Calculations on the reaction SiH(NMe2)3 → Si(NMe2)3* + H* (SiH(NMe2)3 = tris(dimethylamino)silane) at a full inhibitor layer of aniline (bound by aniline → C6H6N* + ½ H2; 2.7 per nm²), less one molecule per cell, on clean W(110) surface (A = 1.48 nm² per cell) with r2SCAN+rVV10 yield an atoms-in-molecules (AIM) charge of the reacting W atom at the transition state of 0.06 e, an atoms-in-molecules (AIM) charge of the reacting Si atom at the transition state of 2.77 e and an atoms-in-molecules (AIM) charge of the reacting H atom at the transition state of -0.66 e.